Simulation summary

orthorhombic In3GaSb2P2 in #35 / PBE / average volume per atom 30.0 Å3/atom
cubic NaMnH3 in #221 / HSE06 (remark: not the ground state) / magnetization M 0.00 μB per atom
S in P3121 / PET-OMat-S (machine-learned potential) / C44 0.81 GPa / Poisson's ratio (Hill) 0.222 [measured: S (amorphous, glassy): Poisson's ratio 0.379 (273 K)]
aluminum nitride / HSE06@PBE / theoretical electronic band gap 5.53 eV [measured: band gap 6.2 eV (wurtzite, 298 K)]